First-principles data

compound  symmetry  case  functional  remark  result
single In impurity atom in fluorosilicate glass (FSG) (SiOF) with 7% F  -  +2 charge state, Fermi level at the middle of the gap, averaged over supercells using the most stable site in each  HSE06 on r2SCAN geometries  not checked against measurements; the glass is a bond-switching model  E$_{sol}$ vs. isolated In atom 1.17 eV
tetragonal moly disilicide  #139  interstitial Ru atom (Ru$_{\mathrm{i}}$)  optB86b-vdW on r2SCAN geometries  not checked against measurements; may not be converged with the cell's size  solution energy of Ru relative to bulk Ru 5.08 eV
tetragonal copper dialuminide  #140  interstitial O atom (O$_{\mathrm{i}}$), ground-state site, O–Al coordination number 4, oxygen uptake from H$_{2}$O with H$_{2}$ evolution  PBEsol on rescaled r2SCAN geometries  not checked against measurements  dissolution energy neglecting zero-point vibrations -1.11 eV; ZPE-corrected solution energy (ZPE from r2SCAN) -1.33 eV
TaN  P-62m  Cl trapped at a vacancy of N, Cl next to 5 Ta and 4 N, including the vacancy's formation, Cl taken from Cl2 gas, removed N referred to the pure element  r²SCAN  not checked against measurements  dissolution energy neglecting zero-point vibrations 6.76 eV; heat of solution with zero-point correction 6.82 eV
SiO$_{2}$ (amorphous)  -  one He atom, most favorable site in one cell, center to nearest glass atom 3.23 Å before insertion, shortest contact after insertion 3.23 Å for He–O  r2SCAN+rVV10  not checked against measurements; a learned potential made the glass  solution energy (relative to the free gas, negative if bound) -0.04 eV; ZPE term in the dissolution energy 0.01 eV
orthorhombic titanium disilicide  #70  Ge incorporated on the Si sublattice (GeSi)  PBEsol on r2SCAN geometries  not checked against measurements  solution energy of Ge relative to bulk Ge and bulk Si 0.32 eV
cubic columbium  #229  substitutional W (WNb)  r²SCAN  not checked against measurements  solution energy of W relative to bulk W -0.04 eV
hexagonal hafnium metal  #194  interstitial O atom (O$_{\mathrm{i}}$), ground-state site, O–Hf coordination number 6, oxygen uptake from H$_{2}$O with H$_{2}$ evolution  r²SCAN  this method missed its lab check on heats of solution  dissolution energy neglecting zero-point vibrations -3.51 eV; heat of solution with zero-point correction -3.74 eV
non-crystalline SiC hydrogenated to 42 at.% H (cell formula Si$_{40}$C$_{44}$H$_{60}$)  -  one H2 molecule, lowest-energy site in one cell, centered 2.37 Å from the nearest atom of the pristine glass, shortest H–H contact 2.32 Å  rev-vdW-DF2 on r2SCAN+rVV10 geometries  not checked against measurements; the glass is a bond-switching model  solution energy (relative to the free gas, negative if bound) -0.12 eV
cubic iridium  #225  interstitial F atom (F$_{\mathrm{i}}$), ground-state site, F–Ir coordination number 4, fluorine uptake from HF with H$_{2}$ evolution  PBEsol on rescaled r2SCAN geometries  not checked against measurements  dissolution energy neglecting zero-point vibrations 7.41 eV; ZPE-corrected solution energy (ZPE from r2SCAN) 7.39 eV
single interstitial Sr atom in a-Si$_{3}$N$_{4}$  -  charge state 0, averaged over the lowest-energy site in each cell  PBEsol on r2SCAN geometries  not checked against measurements; a learned potential made the glass; the guest binds to a flaw of the glass in some cells  solution energy relative to bulk Sr -1.86 eV; E$_{sol}$ vs. isolated Sr atom -3.68 eV
single interstitial Li atom in a-Nb$_{2}$O$_{5}$  -  +1 charge state, Fermi level at the middle of the gap, averaged over supercells using the most stable site in each  r²SCAN  not checked against measurements; a learned potential made the glass  solution energy relative to bulk Li -3.72 eV; E$_{sol}$ vs. isolated Li atom -5.30 eV
cubic cobalt disilicide  #225  Cu incorporated on the Si sublattice (CuSi), chemical potentials bounded by the elemental phases or spontaneous vacancy formation, competing compounds not considered  r²SCAN  not checked against measurements  dissolution energy of Cu from bulk Cu (Co-rich) 1.05 eV; dissolution energy of Cu from bulk Cu (Si-rich) 1.66 eV
cubic gold dialuminide  #225  N bound to the Au vacancy, N uptake from NH$_{3}$ with H$_{2}$ evolution, at a site bordered by 4 Al, counting the cost of creating the vacancy by moving one Au to its elemental phase  RPBE on rescaled r2SCAN geometries  not checked against measurements  dissolution energy neglecting zero-point vibrations 3.12 eV; ZPE-corrected solution energy (ZPE from r2SCAN) 2.69 eV
cubic AlIr  #221  S bound to the Ir vacancy, 8 Al and 1 Ir around S, counting Ir vacancy formation relative to pure Ir, S supplied by H$_{2}$S with loss of H$_{2}$  PBEsol on rescaled r2SCAN geometries  not checked against measurements; the real crystal is probably full of vacancies, unlike this ideal one  dissolution energy neglecting zero-point vibrations 3.41 eV; ZPE-corrected solution energy (ZPE from r2SCAN) 3.31 eV
an extra Bi atom in amorphous Si3N4  -  charge +2, Fermi level at mid-gap, mean over cells' lowest sites  HSE06 on r2SCAN geometries  not checked against measurements; a learned potential made the glass; the guest binds to a flaw of the glass in some cells  E$_{sol}$ vs. isolated Bi atom 1.74 eV
an extra Mo atom in organosilicate glass (SiCOH) with one methyl group to three Si  -  charge +1, Fermi level at mid-gap, mean over cells' lowest sites  r2SCAN+rVV10 on r2SCAN geometries  not checked against measurements; the glass is a bond-switching model  solution energy relative to bulk Mo 4.43 eV; E$_{sol}$ vs. isolated Mo atom -1.55 eV
an extra Sn atom in amorphous Al2O3  -  charge 0, mean over cells' lowest sites  DD-PBE0 on r2SCAN geometries  not checked against measurements; a learned potential made the glass  E$_{sol}$ vs. isolated Sn atom 0.18 eV
single interstitial Ru atom in a-Ta$_{2}$O$_{5}$  -  +3 charge state, Fermi level at the middle of the gap, averaged over supercells using the most stable site in each  r2SCAN+rVV10 on r2SCAN geometries  not checked against measurements; a learned potential made the glass  solution energy relative to bulk Ru 0.90 eV; E$_{sol}$ vs. isolated Ru atom -5.77 eV
Si$_{4}$O$_{5}$N$_{2}$ (amorphous)  -  one N2 molecule, most favorable site in one cell, center to nearest glass atom 2.83 Å before insertion, shortest contact after insertion 2.75 Å for N–O  r2SCAN on r2SCAN+rVV10 geometries  not checked against measurements; a learned potential made the glass  solution energy (relative to the free gas, negative if bound) 0.18 eV
single interstitial Ru atom in a-Ga$_{2}$O$_{3}$  -  +3 charge state, Fermi level at the middle of the gap, averaged over supercells using the most stable site in each  r²SCAN  not checked against measurements; a learned potential made the glass  solution energy relative to bulk Ru 0.10 eV; E$_{sol}$ vs. isolated Ru atom -6.17 eV
an extra Zn atom in hydrogenated amorphous silicon nitride (SiN:H) with 20% H  -  charge +1, Fermi level at mid-gap, mean over cells' lowest sites  HSE06 on r2SCAN geometries  not checked against measurements; the glass is a bond-switching model; the guest binds to a flaw of the glass in some cells  E$_{sol}$ vs. isolated Zn atom 0.78 eV
amorphous SiN:H network in which H makes up 20% of the atoms (Si$_{44}$N$_{62}$H$_{26}$ cell)  -  one H2O molecule, most favorable site in one cell, center to nearest glass atom 2.12 Å before insertion, shortest contact after insertion 1.88 Å for H–N  PBE0-D3(BJ) on r2SCAN+rVV10 geometries  not checked against measurements; the glass is a bond-switching model; for the intact gas, which may also react with the glass  solution energy (relative to the free gas, negative if bound) -0.39 eV
Mo  Im-3m  Na on Mo's site  RPBE on r2SCAN geometries  not checked against measurements  solution energy of Na relative to bulk Na 3.25 eV
single interstitial Na atom in a-Ga$_{2}$O$_{3}$  -  +1 charge state, Fermi level at the middle of the gap, averaged over supercells using the most stable site in each  r²SCAN  not checked against measurements; a learned potential made the glass  solution energy relative to bulk Na -3.12 eV; E$_{sol}$ vs. isolated Na atom -4.20 eV
H-containing amorphous SiOCN (11 at.% H, simulated as Si$_{40}$O$_{40}$N$_{18}$C$_{10}$H$_{14}$)  -  one CO molecule, most favorable site in one cell, center to nearest glass atom 2.73 Å before insertion, shortest contact after insertion 2.47 Å for O–H  r2SCAN+rVV10  not checked against measurements; the glass is a bond-switching model; for the intact gas, which may also react with the glass  solution energy (relative to the free gas, negative if bound) -0.36 eV; ZPE term in the dissolution energy 0.03 eV
ZrB2  P6/mmm  H trapped at a vacancy of B, H next to 1 B, including the vacancy's formation, H taken from H2 gas, removed B referred to the pure element  RPBE on rescaled r2SCAN geometries  not checked against measurements  dissolution energy neglecting zero-point vibrations 2.78 eV; ZPE-corrected solution energy (ZPE from r2SCAN) 2.84 eV
single interstitial Mo atom in a-Ni$_{55}$W$_{45}$  -  atom relaxed after insertion at the largest voids, unweighted mean over sites  RPBE on r2SCAN geometries  not checked against measurements; a learned potential made the glass  solution energy relative to bulk Mo 0.68 eV
WSi2  I4/mmm  interstitial Cu  RPBE on r2SCAN geometries  not checked against measurements; may not be converged with the cell's size  solution energy of Cu relative to bulk Cu 3.47 eV
HfSiO$_{4}$ (amorphous)  -  one H2O molecule, most favorable site in one cell, center to nearest glass atom 2.44 Å before insertion, shortest contact after insertion 1.57 Å for H–O  PBE0-D3(BJ) on r2SCAN+rVV10 geometries  not checked against measurements; a learned potential made the glass; bonds of the glass change; for the intact gas, which may also react with the glass  solution energy (relative to the free gas, negative if bound) -1.26 eV
orthorhombic titanium monosilicide  #62  interstitial O atom (O$_{\mathrm{i}}$), energetically most favorable site, gaseous O$_{2}$ as the O reservoir  PBEsol on rescaled r2SCAN geometries  not checked against measurements  dissolution energy neglecting zero-point vibrations -1.37 eV; ZPE-corrected solution energy (ZPE from r2SCAN) -1.35 eV
an extra Cu atom in amorphous NbN  -  relaxed from the largest voids, mean over sites  RPBE on r2SCAN geometries  not checked against measurements; a learned potential made the glass; the glass settled further at some sites  solution energy relative to bulk Cu 0.74 eV